First-principles data

crystal	symmetry	case	theory	remark	result
Sc2ZrAlC	P4/mmm	B substituting for C, 1 in 6	MACE-MPA-0 (machine-learned potential)	-	ΔE_sub 1.3 eV
Cu₂CdGeSe₄ (copper cadmium germanium selenide)	Pmn2₁, no. 31	-	SOGGA	doubtful: it includes the strain energy of another functional's geometry	formation enthalpy -0.3 eV/atom
Pt2PdSi4	R-3m	neutral N interstitial, 28-atom cell	PBEsol	-	density of states within about 0.4 eV of the Fermi energy 0.325 states/eV per atom
Ta8Rh	I4/mmm	-	HSE06	-	density of states within about 0.4 eV of the Fermi energy 0.735 states/eV per atom
ordered Cd₀.₈₇₅Zn₀.₁₂₅S	Imm2, no. 44	point defect v(S)⁰ (next to 5 Cd and 1 Zn), supercell of 32 atoms	r²SCAN	-	mean outward NN displacement Δr around the defect -0.109 Å; maximum displacement of a host atom from its unrelaxed position 1.104 Å
Mg₃In	P6₃/mmc, no. 194	-	HSE06	-	density of states within about 0.4 eV of the Fermi energy 0.394 states/eV per atom
K₂LiAgTiS₄	P1, no. 1	-	MACE-MPA-0+D3(BJ) (machine-learned potential)	-	polycrystalline shear modulus in the Voigt-Reuss-Hill approximation 11.78 GPa; modulus of elasticity (Hill average) 30.40 GPa; largest normal-mode wavenumber at the simulation cell's Brillouin-zone center 476.7 cm-1; Hill-averaged Poisson ratio 0.291; isotropic aggregate V_P 3.717 km/s; polycrystalline shear wave velocity 2.018 km/s
MgPb₇Se₈	P1̄, no. 2	point defect Pb(Se)⁰ (site 3 of 4), 32-atom simulation cell, with respect to the elemental phases	PBEsol	doubtful	formation enthalpy 3.1 eV
wolframite-type gallium tantalate	P2/c, no. 13	(010) surface, 11.2 Å thick	r²SCAN+rVV10	-	VBM depth below vacuum 7.9 eV
TiWAl₆	C2/m, no. 12	point defect Hf(Ti), 1 out of 6	r²SCAN	-	density of states within about 0.4 eV of the Fermi energy 0.252 states/eV per atom
CdIn₄P₄Se	R3m, no. 160	-	r²SCAN	-	formation enthalpy -0.4 eV/atom
MgPd₇Sb₂As₂	C2/m, no. 12	(001) surface, 15.0 Å thick	r²SCAN+SOC	doubtful	work function 4.8 eV